At the r2SCAN+rVV10 level, Pb(001) on C(0001) (graphite structure) shows a metal–substrate distance of 3.61 Å.
At the r2SCAN+rVV10 level, TiAl(101) in contact with KCl(001) (rock salt structure) shows a metal–substrate distance of 2.41 Å.
At the r2SCAN+rVV10 level, Re(0001) in contact with La-terminated La<sub>2</sub>SiO<sub>5</sub>(010) (X1 oxyorthosilicate structure) shows a metal–substrate distance of 2.33 Å.
At the r2SCAN+rVV10 level, CoAl(110) in contact with Mo<sub>2</sub>C(101) (ζ-Fe2N structure) shows a metal–substrate distance of 1.81 Å.
At the r2SCAN+rVV10 level, NiAl(110) on TaN(001) (rock salt structure) shows a metal–substrate distance of 2.05 Å.
At the r2SCAN+rVV10 level, Ir(111) on C(001) (diamond structure) shows a metal–substrate distance of 2.00 Å.
According to r2SCAN+rVV10, Ru(0001) in contact with PbO(001) (litharge structure) has a metal–substrate distance of 2.59 Å.
At the r2SCAN+rVV10 level, Mo(110) in contact with Pb-terminated PbTiO<sub>3</sub>(100) (tetragonal perovskite structure) shows a metal–substrate distance of 2.22 Å.
According to r2SCAN+rVV10, Cd(0001) in contact with GaPO<sub>4</sub>(01−12) (berlinite structure) has a metal–substrate distance of 2.20 Å.
According to r2SCAN+rVV10, CuPd(110) in contact with Ta<sub>2</sub>C(01−11) (anti-CdI2 structure) has a metal–substrate distance of 2.12 Å.
At the r2SCAN+rVV10 level, Pb(001) in contact with MgO(110) (rock salt structure) shows a metal–substrate distance of 2.56 Å.
According to r2SCAN+rVV10, RuAl(110) in contact with La<sub>2</sub>SiO<sub>5</sub>(100) (X1 oxyorthosilicate structure) has a metal–substrate distance of 2.26 Å.